First-principles data

With r2SCAN meta-GGA, we obtain for H as an interstitial at the interface of MoSi2(001) on Si(110) (1.59×10¹⁴ per cm²) (remark: an idealized interface; this method failed its lab check) a Schottky barrier height for electrons of 0.52 eV and a Schottky barrier height to p-type material, φ_Bp of 0.26 eV.